First-principles data

## tetragonal Ru$_{2}$Al$_{3}$(110) surface (I4/mmm), 4.3 Å film
DFT-PBEsol results
surface energy γ: 2.33 J m⁻²

## cubic LuF$_{3}$ (Pm$\bar{3}$m), substitutional Hf on the Lu site ($\mathrm{Hf_{Lu}}$), 1 in 8
DFT-PBEsol results
remark: doubtful: the moment doesn't fit the electron count, so bands are partly filled on this k-mesh
net magnetic moment of the simulation cell (spin only): 0.841 Bohr magnetons
largest single-site spin moment (m$_{max}$): 0.296 Bohr magnetons

## monoclinic Cd$_{2}$P$_{3}$I(010) surface (C2/c), 13.9 Å film
DFT-r2SCAN results
VBM depth below vacuum: 4.64 eV

## LaAuCu$_{2}$, (11$\bar{2}$0) thin film, about 9 Å thick (on the ordered crystal's own axes)
DFT-HSE06 results
calculated energy band gap: 0.00 eV

## Cu5O8 (F-43m)
WC results
remark: doubtful: it includes the strain energy of another functional's geometry
heat of formation: -0.31 eV per atom

## trigonal Cd$_{2}$ZnSe$_{3}$(11$\bar{2}$0) surface (P3m1), 10.5 Å film
DFT-HSE06 results
average nearest-neighbor distance ⟨d$_{NN}$⟩: 2.527 Å
distance between the top and bottom atomic planes of the slab: 9.049 Å
shortest nearest-neighbor distance: 2.397 Å

## tetragonal SrTa$_{2}$O$_{6}$ (P4/mmm), neutral Ta vacancy defect ($\mathrm{v_{Ta}}$), 36-atom cell
DFT-r2SCAN results
net magnetic moment of the simulation cell (spin only): 1 Bohr magnetons
largest single-site spin moment (m$_{max}$): 0.294 Bohr magnetons

## chalcopyrite CuGaTe$_{2}$, substitutional Sb on the Cu site ($\mathrm{Sb_{Cu}}$), 1 in 8
r²SCAN+SOC results
remark: doubtful: it includes the strain energy of another functional's geometry
substitution energy: 3.32 eV

## rhombohedral GdNiO$_{3}$ (R$\bar{3}$c), substitutional N on the O site ($\mathrm{N_{O}}$), 16.7% N
DFT-PBEsol results
remark: doubtful
net magnetic moment of the simulation cell (spin only): 13.39 Bohr magnetons

## tetragonal ScTa$_{2}$Al$_{4}$ (I4/mmm), substitutional Cd on the Sc site ($\mathrm{Cd_{Sc}}$), 1 in 4
DFT-r2SCAN results
DOS within ~0.4 eV of E$_{F}$: 0.421 states/eV per atom

## monoclinic InGa$_{2}$BAs$_{4}$ (Cm)
DFT-PBEsol results
heat of formation: -0.06 eV per atom

## cubic Ti$_{3}$Ga$_{2}$N(001) surface (P4$_{1}$32), 10.2 Å film
DFT-r2SCAN results
calculated energy band gap: 0.00 eV